crystal, symmetry, case, functional, remark, ω_max(Γ) [1/cm]
Cd2Zn4S2TeSe3, C2, -, SevenNet-l3i5+D3(BJ) (machine-learned potential), without LO-TO splitting, 277
InB3PSb3, Pmm2, -, DFT (r2SCAN), without LO-TO splitting, 682
Al2ScPd3, P4/mmm, -, BEEF-vdW, without LO-TO splitting, 279
InB3P2Sb2, P3m1, -, PET-OMat-S (machine-learned potential), without LO-TO splitting, 682
MgMoN2, P63/mmc, -, PET-OMat-S (machine-learned potential), without LO-TO splitting, 746
Mg3Cd3SeTe5, P3m1, -, DFT (PBEsol), without LO-TO splitting, 273
BaTiN2, I-42d, at 20 GPa, DFT (r2SCAN), without LO-TO splitting, 932
LaTi2Ni, P4/mmm, using the LaSc2Ni cell parameters, DFT (r2SCAN), without LO-TO splitting, 197